Calculated properties

## Sn₂PtS₆ (C2/m, no. 12)
r2SCAN+rVV10 results
computed smallest direct gap: 1.764 eV

## zinc germanium phosphide (P4̄m2, no. 115), (001) in-plane biaxial strain of +1%
r²SCAN results
computed smallest direct gap: 0.552 eV
experiment: unstrained ZnGeP2 (chalcopyrite, I-42d): smallest direct gap 2.37 eV (298 K)

## B₂CTe (I4̄2d, no. 122)
LDA results
remark: doubtful: the gap is so narrow that the bands may be crossed or inverted
computed smallest direct gap: 0.115 eV

## BeCdO2 (I-42d)
TPSSh results
computed smallest direct gap: 2.382 eV

## NaInSe₂ (P3̄m1, no. 164)
mBEEF results
computed smallest direct gap: 1.872 eV

## Ba₂Ag₂SeTeF₂ (P4mm, no. 99), biaxially strained by +3% in the (100) plane, cell otherwise fixed
PBEsol+D3(BJ) results
computed smallest direct gap: 1.200 eV

## La2Br4ICl (Amm2), at 4 GPa
MVS results
computed smallest direct gap: 2.960 eV

## ScKTe2 (P-421m)
GW (G₀W₀@r2SCAN) results
computed smallest direct gap: 1.947 eV

## In₇AlAs₈ (F4̄3m, no. 216)
TASK results
computed smallest direct gap: 0.949 eV

## AlBN₂ (P4̄m2, no. 115), applied [100]–[001] shear of +1.5%
HSE06 results
computed smallest direct gap: 4.444 eV

## SnSi₃ (P3m1, no. 156), uniaxially strained by -3% along [0001], zero transverse strain
HSE06 results
computed smallest direct gap: 0.532 eV

## MgHg₅Se₄Te₂ (P3m1, no. 156), biaxially strained by +2% in the (0001) plane, cell otherwise fixed
LC-ωPBE results
computed smallest direct gap: 4.142 eV
energy relative to the unstrained cell: 9.420 meV/atom
mean in-plane stress, positive in tension: 2.483 GPa

## InAl₄P₄As (R3m, no. 160)
MS2 results
computed smallest direct gap: 2.523 eV

## ZrRuBr₆ (P31m, no. 157), with the lattice vectors of ZrRuI₆
HSE06 results
computed smallest direct gap: 2.894 eV

## YSc₂Al₃N₆ (P3̄m1, no. 164)
rMS-RPBEl results
computed smallest direct gap: 1.300 eV

## Na₆Ga₂As₃P (Cm, no. 8)
DSH results
computed smallest direct gap: 1.848 eV